First-principles data

[DFT-r2SCAN] amorphous-phase InGaZnO4, In atom (with a share of the trapped electrons; neighbours O at 2.04, 2.20, 2.23 and 2.37 Å; nearest metal Zn at 2.94 Å; 2.05 Å from the defect) at an O vacancy holding one H (charge -1; as H on metal; the missing O was bonded to 3 In and 1 Zn; nearest metals In at 1.7 Å, Zn at 1.7 Å, In at 2.1 Å, In at 2.5 Å and Ga at 3.6 Å) (remark: a learned potential made the glass; it may ionize in a larger cell; metals trap two of the electrons, and in HSE06 such forms are almost never as stable as charge +1): gain of s electrons in the atom's sphere (relative to the same atom without the defect) = 0.20
[DD-r²SCAN] anatase TiO2 in I41/amd, magnesium on the titanium site (Mg_Ti), N↑ − N↓ equivalent to 1 μB at q = +1 and 0 μB at q = 0 (remark: the same atoms are lower as another defect; such values missed their lab check): effective phonon energy (charge +1, along the +1/0 configuration coordinate) = 39 meV, relaxation energy (charge 0, from the geometry of charge +1) = 1.57 eV, Huang Rhys factor (charge 0, from the geometry of charge +1) = 33, effective phonon energy (charge 0, along the +1/0 configuration coordinate) = 44 meV, emission width at 0 K (electron capture at charge +1) = 0.64 eV
[harmonic transition-state theory on RPBE//rev-vdW-DF2] reaction Ru(cod)(CO)3* → Ru(cyclo[CCH2CH2CHCHCH2CH2CH])(CO)3* + H* on Ru(0001) precovered with 7.5 NH per nm², 1.59 nm² cell, cod: 1,5-cyclooctadiene (remark: it may split as it lands; the layer has a lower arrangement that the search missed; the barrier may be too high, as the path starts above the reactants' lowest state; the saddle has no imaginary mode on a rigid slab; may be too fast, as any rise to the separated fragments isn't counted; the reactant is unbound in this method, so this means little): log10 of the forward rate constant in s⁻¹ (200 °C) = 0.3, log10 of the forward rate constant in s⁻¹ (300 °C) = 2.5, log10 of the forward rate constant in s⁻¹ (400 °C) = 4.0
[LC-ωPBE-D3(BJ)/SMD//B3LYP-D4] aqueous reaction of water with the SiGe model cluster SiH2(GeH3)-GeH3 that breaks the Si–Ge bond, direct pathway with no adduct intermediate, in pure water, 2 extra water molecules treated explicitly (remark: this method missed its lab check; the change with temperature is unreliable; rough, as its top isn't a saddle; ωB97M-V's barriers for Ge and SiGe are far above those from measured etch rates): log10 of the Eyring rate per bond in s⁻¹ (80 °C, in pure water) = -10.1, log10 of the Eyring rate per bond in s⁻¹ (160 °C, in pure water) = -7.3